Computed values

Q: What does PBEsol give for BNi [Cmcm] (-1.5% axial strain in the [001] direction)?
A: The density of states within about 0.2 eV of the Fermi level is 0.280 states/eV per atom, the mean Fermi velocity is 4.739 10⁵ m/s, the energy relative to the unstrained cell is 1.559 meV/atom and the uniaxial stress, positive in tension is -4.233 GPa.